| Crystal | System | Functional | Remark | Result |
|---|---|---|---|---|
| polar orthorhombic (Pca21) ZrO₂ | (111) film at +2% biaxial strain, uniform polarization reversal with the polar and spacer layers swapping roles | HSE06 on r2SCAN+rVV10 geometries | another path to the same state is lower | calculated band gap (at the transition state) 6.03 eV |
| Sc-doped tetragonal (P42/nmc) HfO₂ with Sc on 6.25% of cation sites and compensating vacancies on 1.56% of O sites | stress-free, one quasi-random Hf30Sc2O63 cell | r2SCAN | not checked against measurements; the tetragonal cell has distorted in this method | calculated band gap (counting any defect levels) 4.65 eV |
| HfO₂:Al,Ta (3.12 and 3.12 cat%, respectively) in the monoclinic P21/c phase | stress-free, one quasi-random Hf30AlTaO64 cell | HSE06 on r2SCAN+rVV10 geometries | not checked against measurements | calculated band gap (counting any defect levels) 5.24 eV |
| HfO₂ in the monoclinic P21/c structure, Al content 6.25% of cation sites, oxygen-vacancy content 1.56% compensating and 1.56% uncompensated, per oxygen site | stress-free, one quasi-random Hf30Al2O62 cell | PBEsol | not checked against measurements | calculated band gap (counting any defect levels) 1.97 eV |
| perovskite PbTiO3 | (001) film at +1% biaxial strain, space group Amm2 | HSE06 on r2SCAN+rVV10 geometries | not checked against measurements | calculated band gap 3.20 eV |
| tetragonal (P42/nmc) Hf₀.₅Zr₀.₅O₂ co-doped with Al on 6.25% and Ce on 3.12% of the cation sites, with compensating vacancies on 1.56% of the O sites | stress-free, one quasi-random Zr15Hf14Al2CeO63 cell | PBEsol | not checked against measurements; the tetragonal cell is distorted, and is tetragonal only on average | calculated band gap (counting any defect levels) 2.16 eV |
| bilayer of PtSSe (S-Pt-Se from the bottom) on H-MoTe2 in AbA CaB stacking | sites lettered from the bottom, anions in capitals, strained to a common lattice | rev-vdW-DF2 | not checked against measurements | calculated band gap 0.43 eV |
| cobalt-doped HfO₂, monoclinic P21/c polymorph, 9.38% cation-site substitution, 4.69% of O sites vacant as compensation | stress-free, one quasi-random Hf29Co3O61 cell | HSE06 on r2SCAN+rVV10 geometries | not checked against measurements | calculated band gap (counting any defect levels) 4.21 eV |